ordered Cd₀.₂₅Hg₀.₇₅Te (space group I4̄2m, tetragonal); HISS+SOC; computed direct band gap 0.345 eV
MgZnPbCrO₆ (space group R3, rhombohedral); HSE06 hybrid DFT; computed direct band gap 1.383 eV